Calculated properties

When orthorhombic intermetallic La5PtAu2 (Pbam) is calculated with r2SCAN, the width of the hyperbolic region is 0.00 eV and the mean imaginary dielectric constant ε₂ due to interband transitions at wavelengths of 800 to 2500 nm is 48.

When rhombohedral intermetallic Mg5Rh2 (R-3m) is calculated with r2SCAN, the width of the hyperbolic region is 0.00 eV and the mean imaginary dielectric constant ε₂ due to interband transitions at wavelengths of 800 to 2500 nm is 35.

When tetragonal intermetallic Sr2Pd4SnBi3 (P-4m2) is calculated with r2SCAN+rVV10, the width of the hyperbolic region is 0.00 eV and the mean imaginary dielectric constant ε₂ due to interband transitions at wavelengths of 800 to 2500 nm is 32.

We ran r2SCAN on orthorhombic intermetallic Nb6Pd5Au (Immm) and found that its width of the hyperbolic region is 0.00 eV and its mean imaginary dielectric constant ε₂ due to interband transitions at wavelengths of 800 to 2500 nm is 47.

When tetragonal intermetallic ScPtCuAu (I-4m2) is calculated with r2SCAN, the width of the hyperbolic region is 0.01 eV and the mean imaginary dielectric constant ε₂ due to interband transitions at wavelengths of 800 to 2500 nm is 17.

We ran r2SCAN on tetragonal intermetallic LaPdCuAl2 (P4/nmm) and found that its width of the hyperbolic region is 0.00 eV and its mean imaginary dielectric constant ε₂ due to interband transitions at wavelengths of 800 to 2500 nm is 36.

When tetragonal intermetallic Mg3NbPt12 (P4/mmm) is calculated with r2SCAN, the width of the hyperbolic region is 0.00 eV and the mean imaginary dielectric constant ε₂ due to interband transitions at wavelengths of 800 to 2500 nm is 43.

We ran r2SCAN on hexagonal hafnium gold carbide Hf3AuC2 (P63/mmc) and found that its width of the hyperbolic region is 0.00 eV and its mean imaginary dielectric constant ε₂ due to interband transitions at wavelengths of 800 to 2500 nm is 28.

When tetragonal intermetallic Y5Ga3 (P4/ncc) is calculated with r2SCAN, the width of the hyperbolic region is 0.00 eV and the mean imaginary dielectric constant ε₂ due to interband transitions at wavelengths of 800 to 2500 nm is 37.

When orthorhombic intermetallic Sr3Pt2Au (Cmmm) is calculated with r2SCAN, the width of the hyperbolic region is 0.00 eV and the mean imaginary dielectric constant ε₂ due to interband transitions at wavelengths of 800 to 2500 nm is 8.6.

We ran r2SCAN on BaAg2In6 (P4/mmm) and found that its width of the hyperbolic region is 0.00 eV and its mean imaginary dielectric constant ε₂ due to interband transitions at wavelengths of 800 to 2500 nm is 55.

We ran r2SCAN on tetragonal intermetallic Sc2PtIn (P4/mmm) and found that its width of the hyperbolic region is 0.00 eV and its mean imaginary dielectric constant ε₂ due to interband transitions at wavelengths of 800 to 2500 nm is 27.

When monoclinic intermetallic Sr2Pd3Bi2 (C2/m) is calculated with r2SCAN+rVV10, the width of the hyperbolic region is 0.00 eV and the mean imaginary dielectric constant ε₂ due to interband transitions at wavelengths of 800 to 2500 nm is 25.

We ran r2SCAN on tetragonal intermetallic BaLa4Au5 (P4/mmm) and found that its width of the hyperbolic region is 0.00 eV and its mean imaginary dielectric constant ε₂ due to interband transitions at wavelengths of 800 to 2500 nm is 23.

When tetragonal intermetallic Sr2Pt4CuAl3 (P-4m2) is calculated with r2SCAN, the width of the hyperbolic region is 0.00 eV and the mean imaginary dielectric constant ε₂ due to interband transitions at wavelengths of 800 to 2500 nm is 39.

We ran r2SCAN on tetragonal intermetallic TiAl14 (P42/mnm) and found that its width of the hyperbolic region is 0.00 eV and its mean imaginary dielectric constant ε₂ due to interband transitions at wavelengths of 800 to 2500 nm is 120.